At the DFT (r2SCAN) level, tetragonal WCr$_{2}$PtC (P4/mmm) shows a polycrystalline shear wave velocity of 3.292 km s⁻¹ and a Debye temperature Θ$_{D}$ from the average sound velocity of 466.1 K.
At the DFT (r2SCAN) level, Ir8Fe (I4/mmm) shows a polycrystalline shear wave velocity of 3.123 km s⁻¹ and a Debye temperature Θ$_{D}$ from the average sound velocity of 428.2 K.
At the DFT (r2SCAN) level, hexagonal RhCo$_{6}$Pt (P$\bar{6}$m2) shows a polycrystalline shear wave velocity of 2.734 km s⁻¹ and a Debye temperature Θ$_{D}$ from the average sound velocity of 401.0 K.
According to DFT-LDA, orthorhombic SrSn$_{2}$Te$_{3}$ (Immm) has a polycrystalline shear wave velocity of 2.007 km s⁻¹ and a Debye temperature Θ$_{D}$ from the average sound velocity of 208.9 K.
At the PET-OMat-S (machine-learned potential) level, hexagonal NbMoC$_{2}$ (P$\bar{6}$) shows a polycrystalline shear wave velocity of 4.633 km s⁻¹ and a Debye temperature Θ$_{D}$ from the average sound velocity of 688.6 K.
According to DFT (PBEsol), MgCdZnSe3 (Imm2) has a polycrystalline shear wave velocity of 1.949 km s⁻¹ and a Debye temperature Θ$_{D}$ from the average sound velocity of 221.7 K.
At the PET-MAD-S 1.6+D3(BJ) (machine-learned potential) level, monoclinic Cs$_{2}$Ag$_{2}$ZrSe$_{4}$ (C2) shows a polycrystalline shear wave velocity of 1.473 km s⁻¹ and a Debye temperature Θ$_{D}$ from the average sound velocity of 155.5 K.
At the PET-MAD-S 1.6 (machine-learned potential) level, triclinic Rb$_{2}$GeBr$_{3}$Cl$_{2}$I (P1) shows a polycrystalline shear wave velocity of 1.134 km s⁻¹ and a Debye temperature Θ$_{D}$ from the average sound velocity of 118.4 K.
According to SevenNet-l3i5 (machine-learned potential), Ca2CdO3 (C2/m) has a polycrystalline shear wave velocity of 3.344 km s⁻¹ and a Debye temperature Θ$_{D}$ from the average sound velocity of 460.9 K.
According to SevenNet-l3i5 (machine-learned potential), monoclinic TaNbCN (Cm) has a polycrystalline shear wave velocity of 3.079 km s⁻¹ and a Debye temperature Θ$_{D}$ from the average sound velocity of 459.6 K.
At the PET-OMAD-S (machine-learned potential) level, orthorhombic CsRbCd$_{2}$SbAs (Amm2) shows a polycrystalline shear wave velocity of 1.456 km s⁻¹ and a Debye temperature Θ$_{D}$ from the average sound velocity of 151.5 K.
According to DFT (PBEsol), trigonal Ba$_{3}$Ta$_{2}$CrO$_{9}$ (P$\bar{3}$m1) has a polycrystalline shear wave velocity of 3.564 km s⁻¹ and a Debye temperature Θ$_{D}$ from the average sound velocity of 501.3 K.